breakdown of MoO(OH) already adsorbed on molybdenum (111) into MoO* and OH* by optB88-vdW//rev-vdW-DF2 (remark: the same calculation in rev-vdW-DF2 missed its lab check; no saddle was found on the path) → energy of the highest point on the proposed path relative to the adsorbed reactant 0.65 eV
the reaction Al(EtCp)I* → Al(EtCp)* + I* on Al/Ir-terminated IrAl(110) by rev-vdW-DF2 (remark: this method missed its lab check; the barrier may be far too high, as the path may not begin at the reactant's lowest pose; no saddle, as the path falls straight to the products) → energy of the highest point on the proposed path relative to the adsorbed reactant 0.55 eV
H2_ad → 2 H_ad on Ru(10-15) with a preadsorbed O layer of 11.8 atoms nm⁻², surface cell area 1.35 nm² by RPBE//rev-vdW-DF2 (remark: the search may have missed a lower arrangement of the layer; no saddle, and the path may rise further; the reactant is unbound in this method, so this means little) → energy of the highest point on the proposed path relative to the adsorbed reactant 0.12 eV
loss of one H atom from adsorbed AlHF to the Ir(111) surface, leaving AlF* and H* by r2SCAN+rVV10//rev-vdW-DF2 (remark: the same calculation in rev-vdW-DF2 missed its lab check; a bond is so stretched that an adsorbate may be little more than its pieces; no saddle was found on the path) → energy of the highest point on the proposed path relative to the adsorbed reactant 0.19 eV